Simulation summary

Within r²SCAN+rVV10, the reaction Si-O + HCl → Si-Cl + H-O of one molecule with one Si-O bond in amorphous SiO₂ (low density) (product of attack on a representative 1.62 Å Si–O bond, attacked Si initially coordinated by 4 O, leaving O by 2 Si at 123° to that bond) (remark: the glass is a bond-switching model) is found to have a d(Si–O) between the attacked and leaving atoms of 4.09 Å, a Si–Cl distance (attacked atom to the molecule's Cl) of 2.00 Å, a separation between the incoming molecule's Cl and the transferred H of 3.54 Å and a r(leaving O···transferred H) of 0.97 Å.

a monolayer of NbOI₂-type NbOClI (Cl and I on alternate bridges, with the metals paired across Cl) (geometry optimization started from a polar phase) was studied in DFT (PBEsol) (remark: not checked against measurements), where its vacuum-aligned VBM (upper-side vacuum) equals -5.740 eV and its conduction band edge with respect to the vacuum level above the slab equals -5.033 eV.

Within r²SCAN+rVV10, an O atom (in C4H10GaO3; bonded to C and O) of the adsorbed product of the step O-GaEt2* + O3 → O-GaEt(CH2CH2-OOOH)* (earlier: GaEt3 binds at O-H and loses Et as C2H6) on (010) β-Ga₂O₃ hydroxylated to 5.8 bridging and 5.8 terminal OH/nm² (adsorption density 0.73 nm⁻²) (remark: the product may have lower forms) is found to have a bond distance R(O–C) of 1.45 Å, an O–O bond length of 1.46 Å and a height along the surface normal, measured from the adsorbate-free slab's topmost heavy atom of 0.5 Å.

Within PBEsol on r²SCAN+rVV10 geometries, a free-standing ZrO₂ slab (parent phase: tetragonal P42/nmc, orientation: (101), cation layers: 6) (Miller indices based on a 3.6 × 3.6 × 5.2 Å unit cell, unpassivated, 1 Be_Zr + 1 V_O per 45 Å² cell, Be in the surface cation layer) (remark: not checked against measurements) is found to have a Be incorporation energy per Be (wurtzite BeO in, monoclinic ZrO₂ out) of 1.015 eV per Be and a doping-induced change in the vacuum level difference (dopant-side surface minus opposite surface) of -0.12 eV.

gaseous YCl3(SMe2) (name: trichloro(dimethyl sulfide)yttrium) was studied in binary-encounter-Bethe (BEB) theory on G0W0 levels//ωB97X-D3(BJ) (remark: not checked against measurements), where its total electron ionization cross section at 12 eV equals 0.591 Å², its total electron ionization cross section at 15 eV equals 4.13 Å², its total electron ionization cross section at 20 eV equals 9.98 Å², its total electron ionization cross section at 30 eV equals 17.7 Å², its total electron ionization cross section at 50 eV equals 23.6 Å² and its total electron ionization cross section at 70 eV equals 24.5 Å².

a shorted capacitor of polar (Pca21) Hf0.5Zr0.5O2 (001) between Si-ended CoSi2(001) electrodes (8 cation planes thick, ordered alloy, fluorite-type CoSi2 strained to fit the film, abrupt single-domain model, polarization counted from cubic fluorite, with 1/2 O added for each outermost cation at its top interface, polarized away from the top interface, planes counted from the interface that the polarization points away from) was studied in r²SCAN+rVV10 (remark: not checked against measurements; the electrode is strained by up to 5.1%), where its average atoms-in-molecules (AIM) charge per cation in cation layer 1 equals 2.65 e, its average atoms-in-molecules (AIM) charge per cation in cation layer 2 equals 2.67 e, its average atoms-in-molecules (AIM) charge per cation in cation layer 3 equals 2.67 e, its average atoms-in-molecules (AIM) charge per cation in cation layer 4 equals 2.67 e, its average atoms-in-molecules (AIM) charge per cation in cation layer 5 equals 2.67 e and its average atoms-in-molecules (AIM) charge per cation in cation layer 6 equals 2.67 e.

The Hᵢ–O_N center in wurtzite gallium(III) nitride (spin-polarized, total moment 1 μB at charge state +1 and 0 μB at charge state 0, not the lowest-energy structure but a metastable one at charge state +1) was studied in HSE06 hybrid DFT (remark: one charge is never the lowest (negative U); the pair isn't bound at some charges; such values missed their lab check), where its emission FWHM at 0 K for electron capture in charge state +1 equals 0.57 eV.

Within RPBE//rev-vdW-DF2, CH₃C(O)₂CHC(CH₃)O(a) → CH₃C(O)₂CHC(CH₂)O(a) + H(a) on the Rh(100) facet (remark: not checked against measurements) is found to have a reaction energy relative to isolated adsorbed species, without coadsorbate interactions of -0.38 eV.

Within HSE06 ΔSCF on r²SCAN+rVV10 geometries, a C atom (in C2H4O; bonded to H, O and C, and to O of the surface) of reacted MeCHO (turned into C2H5O2 (with OH from the slab, on Ti)) on hydroxylated (001) face of anatase-phase TiO₂ bearing 4.7 terminal OH groups per square nanometer (adsorption density 0.78 nm⁻²) (remark: the real surface's full reconstruction is left out; other products may be lower) is found to have a binding energy E_b of the carbon 1s level with respect to the vacuum level of the surface without adsorbates (calibrated to one measured line) of 293.25 eV.

Within DFT-LDA, polar orthorhombic (Pca21) Hf0.25Zr0.75O2 with Sc on 12.5% of the cation sites and compensating vacancies on 3.12% of the O sites (stress-free, one quasi-random Zr21Hf7Sc4O62 cell, single domain, axis 1 the long one and 3 along the polarization as counted from fluorite) (remark: not checked against measurements; the polar phase is strongly distorted) is found to have a piezoelectric strain constant d31 of 7.8 pm/V, a piezoelectric strain constant d32 of -5.6 pm/V, a piezoelectric strain constant d15 of 6.6 pm/V and a piezoelectric strain constant d24 of 17.9 pm/V.

the decomposition of NbF₅* to NbF₄* + F* over silicon-terminated NbSi₂(101̄2) with preadsorbed iodine (5.2 atoms/nm²) (A = 1.53 nm²) was studied in r²SCAN+rVV10//rev-vdW-DF2 (remark: the same calculation in rev-vdW-DF2 missed its lab check on clean surfaces' barriers; the saddle is mainly another motion than the bond's breaking; it binds differently on the clean surface), where its transition-state destabilization relative to the clean surface, both energies referenced to the gas (positive = less stable) equals 0.73 eV.

Within r2SCAN meta-GGA, an O atom (bonded to 1 In, 1 Ga and 1 Zn; 2.75 Å from the defect) at an O vacancy holding one H (charge +1; as H on metal; the missing O was bonded to 1 In and 2 Ga; nearest metals Ga at 1.8 Å, In at 2.3 Å, Zn at 2.8 Å, Zn at 2.8 Å and Zn at 3.1 Å) in In-Ga-Zn oxide (amorphous, 1:2:1 metal atomic ratio) (remark: not checked against measurements; a learned potential made the glass; without the cell's charged background, about 0.2 eV higher per unit of positive charge; with the core hole its sign may differ) is found to have an initial-state contribution to the O 1s binding energy shift from the average over O atoms in the defect-free film of -0.06 eV and an initial-state oxygen 1s core-electron binding energy minus that of the same atom without the defect of -0.05 eV.

The Sᵢ defect in tetragonal iridium dioxide in P4₂/mnm, No. 136 (S kicks out one O and occupies its site, S₂ partial pressure of 1 bar, neglecting compound formation) was studied in PBEsol on rescaled r²SCAN geometries (remark: not checked against measurements), where its log10 of the equilibrium concentration of dissolved S in atoms per host atom at 100 °C equals -50.7, its log10 of the equilibrium concentration of dissolved S in atoms per host atom at 400 °C equals -30.6 and its log10 of the equilibrium concentration of dissolved S in atoms per host atom at 800 °C equals -21.2.

The recoil ejection of Mo from the surface of clean Mo(100) surface after addition of 7.6 N/nm² (Mo launched straight out along the surface normal, 9×Mo-Mo + 4×Mo-N bonds, 0.35 Å under the highest atom, A = 0.79 nm², T = 0 K) was studied in r²SCAN molecular dynamics (remark: this method missed its lab check on differences between elements' cohesive energies; from the kinematics of one elastic head-on hit from behind, so not a sputtering threshold), where its incident He ion energy E_i at which T_max reaches the recoil threshold equals 49.7 eV, its incident Ne ion energy E_i at which T_max reaches the recoil threshold equals 13.3 eV, its incident Ar ion energy E_i at which T_max reaches the recoil threshold equals 9.21 eV, its incident Kr ion energy E_i at which T_max reaches the recoil threshold equals 7.68 eV, its incident Xe ion energy E_i at which T_max reaches the recoil threshold equals 7.84 eV and its minimum incident electron energy to transfer the threshold recoil energy equals 265 keV.

Within ωB97M-V//ωB97X-D3(BJ), gaseous MoCl(NCMe)2 (name: bis(acetonitrile)chloromolybdenum) (remark: not checked against measurements) is found to have a first vertical ionization energy of 7.70 eV, an adiabatic ionization energy (rearranged cation) of 6.41 eV, an EA_v of 1.01 eV and a negative-ion vertical detachment energy of 1.81 eV.

the clean GaAs(110) surface with an adsorbed Nb_4 cluster (non-reacted adsorption configuration) was studied in r²SCAN+rVV10 (remark: this method missed its lab check; a much lower form counts as reacted only by a slightly stretched bond; a larger cell may hold a lower, longer shape; rests on an intact structure that is metastable against reacting with the surface; the flat form isn't level), where its relative energy of the upright or heaped isomer with respect to the flat-lying isomer equals 0.33 eV.

an N vacancy with added H near the interface of SiO2 on GaN(1-100) (0.5 Å into the GaN from interface 1) was studied in r2SCAN meta-GGA (remark: one site in one model; includes a wider rearrangement of the stack; its depth differs with its charge; not checked against measurements), where its passivation reaction energy relative to H₂ molecules, with the Fermi level at GaN midgap (negative if exothermic) equals -0.42 eV.

Within r²SCAN on HSE06 geometries, the Cr_In defect in bixbyite indium sesquioxide in Ia3̄, No. 206 (charge +2, spin 1/2, on the In site with 6 O at a mean 2.19 Å, about C2 symmetry, nucleus: O with 1 Cr at 1.73 Å and 2 In at 2.38 to 2.49 Å, 1.73 Å from the atom with the most spin, mean of 2 alike) (remark: in a test radical the isotropic part was over 25% off the all-electron value) is found to have a ¹⁷O isotropic hyperfine coupling constant of 8.51 MHz and an A_dip(¹⁷O) (A∥ = A_iso + 2A_dip) of -7.03 MHz.

The recoil ejection of O from the surface of initially bare Cu(111), then modified (added O: 9.1 per nm²) (kick along the outward normal to the O atom, which has 3 O-Cu bonds to the surface and is outermost, 0.66 nm² cell at 0 K, one trajectory after a recoil of 6.88 eV) was studied in r²SCAN molecular dynamics, where its local moment μ_O (within atomic spheres, t = 6.1 fs) equals 0.00 μ_B, its local moment μ_O (within atomic spheres, t = 13.59 fs) equals 0.00 μ_B, its local moment μ_O (within atomic spheres, t = 24.32 fs) equals 1.12 μ_B, its local moment μ_O (within atomic spheres, t = 35.96 fs) equals 1.26 μ_B and its local moment μ_O (within atomic spheres, t = 53.2 fs) equals 1.37 μ_B.

Within PW6B95-D3(BJ)//ωB97X-D3(BJ), the homogeneous gas reaction in which Pt(CH₃)₂(CO)₂ oxidatively adds SiH₂Cl₂ to afford Pt(SiH₂Cl)(CH₃)₂Cl(CO)₂ (remark: the same calculation in ωB97M-V missed its lab check on activation energies; part of the path wasn't followed, so the barrier may be higher) is found to have an enthalpy of activation at 298 K (singlet pathway, from separated reactants) of 155.9 kJ mol⁻¹.

single Sc atom on free-standing monolayer 1H-WS₂ with a V_WS3 vacancy complex (one W and three neighbouring S, cut from the upper face) (as adsorbed, incident from above, supercell with 77 atoms in the sheet) was studied in HSE06+rVV10 on r²SCAN+rVV10 geometries, where its highest occupied molecular orbital (HOMO) energy with respect to the vacuum on the atom's side of the sheet equals -5.77 eV and its absolute LUMO level on the vacuum scale, atom side equals -5.09 eV.

Within rev-vdW-DF2 with HSE06 band edges, the Arᵢ defect in cubic dysprosium(III) oxide in Ia3̄, No. 206 (each chemical potential set to the energy per atom of the pure element) (remark: a lower state may be missing; the guest's 4f shell is frozen; not checked against measurements) is found to have a formation energy with the Fermi level at midgap of 3.85 eV and a defect charge state q (E_F at midgap) of 0.00 e.

HCOO on Ru(0001) with 1.3 DMBD nm⁻² preadsorbed (1.59 nm² cell, dmbd: 2,3-dimethylbutadiene) was studied in rev-vdW-DF2, where its nearest-neighbour O_ads–Ru_surf distance equals 2.13 Å, its longest O–C bond in the adsorbed species equals 1.27 Å and its intramolecular C–H bond length of the adsorbed species equals 1.11 Å.

The P_Si–P_Si center in beta-trisilicon tetranitride (spin-polarized, total moment 1 μB at charge state +1 and 0 μB at charge state 0, not the lowest-energy structure but a metastable one at charge state +1) was studied in HSE06 + one-dimensional multiphonon theory (remark: it has rearranged away from the named sites; one charge is never the lowest (negative U); from an extrapolated curve; other routes probably dominate; depends on where the coupling is taken; such values missed their lab check badly, and real capture can be far faster), where its electron capture cross section by direct multiphonon emission at 300 K for the defect in charge state +1 equals 2.5e-21 cm², its electron capture cross section by direct multiphonon emission at 150 K for the defect in charge state +1 equals 3.6e-22 cm², its electron capture cross section by direct multiphonon emission at 450 K for the defect in charge state +1 equals 2.7e-20 cm², its electron capture coefficient C_n at 300 K by direct multiphonon capture, initial charge state +1 equals 3.5e-14 cm³/s and its activation energy of the electron capture cross-section near 300 K, charge state +1 equals 0.13 eV.

Within DD-PBE0 on HSE06 geometries, the v_Ge–Ga_Ge center in diamond-cubic germanium in Fd3̄m, No. 227 (at the measured lattice, charge 0, spin 1/2, about Cs symmetry, nucleus: Ge with 4 Ge at 2.45 to 2.46 Å, 4.15 Å from the atom with the most spin, mean of 2 alike) (remark: sensitive to the k-mesh; rough, as it's sensitive to the k-mesh; the isotropic part lacks core polarization) is found to have an isotropic ⁷³Ge hyperfine constant of -12.3 MHz and an anisotropic ⁷³Ge hyperfine coupling constant b (A∥ = a + 2b) of -1.62 MHz.

An O atom (bonded to 1 Ga and 3 Zn; 3.84 Å from the defect) at interstitial H (charge +1; as a hydroxyl; nearest metals Ga at 2.3 Å, Zn at 2.4 Å, Zn at 2.5 Å, Ga at 2.7 Å and Ga at 2.8 Å) in amorphous Ga-Zn oxide (Ga:Zn = 1:1) was studied in r2SCAN meta-GGA (remark: not checked against measurements; a learned potential made the glass; without the cell's charged background, about 0.2 eV higher per unit of positive charge; with the core hole its sign may differ), where its initial-state contribution to the O 1s binding energy shift from the average over O atoms in the defect-free film equals 0.53 eV and its initial-state oxygen 1s core-electron binding energy minus that of the same atom without the defect equals 0.07 eV.

a missing O atom with added F near the Al₂O₃-on-In-terminated-InP(001) interface (0.1 Å into the amorphous Al2O3 from interface 1, the upper cation-terminated (001) face of InP against Al2O3) was studied in HSE06 hybrid DFT (remark: one site in one model; includes a wider rearrangement of the stack; not checked against measurements), where its F binding energy (positive if bound) relative to interstitial F 5.8 Å into amorphous Al₂O₃, Fermi level at mid-gap of InP equals 2.93 eV and its fluorine binding energy relative to the interstitial 5.8 Å inside amorphous Al₂O₃, with the Fermi level at the InP conduction band minimum (positive if bound) equals 1.61 eV.

Within HISS, an O vacancy in amorphous In-La oxide (In:La = 5:1) (mean over sites) (remark: a learned potential made the glass; not checked against measurements) is found to have a minimum single-hop barrier for vacancy migration, q = +2 of 0.33 eV.

Within PBEsol with a finer k-mesh on r²SCAN+rVV10 geometries, a capacitor stack at 0 V (film: wurtzite AlN (0001), both electrodes: Ru (0001)) (8 cation planes thick, hcp Ru strained to fit the film, abrupt single-domain model, with 1/3 N removed for each outermost cation at its top interface, polarized toward the top interface) (remark: not checked against measurements; includes any change in the interface's reconstruction) is found to have an energy change from the stoichiometric interface (relative to N2 at 0 K, uncorrected) of 3.08 eV per N removed.

An O atom (neighbours Ga at 1.88 Å (which has 4 O), Ga at 1.93 Å (4 O), In at 2.31 Å (6 O); 2.22 Å from the defect) at an O vacancy (charge +2; the missing O was bonded to 1 Ga and 2 Zn; nearest metals Ga at 2.2 Å, Zn at 2.4 Å, Zn at 2.6 Å, Ga at 3.2 Å and Ga at 3.5 Å) in amorphous In-Ga-Zn oxide (In:Ga:Zn = 1:4:1) was studied in LAK on r²SCAN geometries (remark: such values missed their lab check; a learned potential made the glass; includes a lasting rearrangement of the glass), where its ¹⁷O quadrupolar coupling constant C_Q equals -5.06 MHz and its asymmetry parameter η of the electric field gradient tensor equals 0.78.

One N2 molecule in GeO₂ in the amorphous state (min.-energy site, 1 cell, d(center–nearest atom) = 2.89 Å in pristine glass, min. contact d(N···O) = 2.94 Å) was studied in r²SCAN on r²SCAN+rVV10 geometries (remark: not checked against measurements; a learned potential made the glass), where its solution energy E_sol (gas-phase reference, negative = bound) equals -0.02 eV.

Within rev-vdW-DF2, MoO₂Cl₂* dissociation to MoO₂Cl* + Cl* on the (110) face of Si-terminated Mo₃Si carrying 3.7 N(CH₃)₂ per nm² (A = 1.35 nm²) (remark: the layer rearranges into a higher form than its reference, and a lower one may exist; the search may have missed a lower arrangement of the layer) is found to have a breaking Mo-Cl bond distance at the TS of 3.46 Å, an abs(ν_imag) at the TS, rigid slab of 98 cm-1, a q_Bader(ads) at the TS of -2.82 e and a ΔZPE‡ (forward) of -0.02 eV.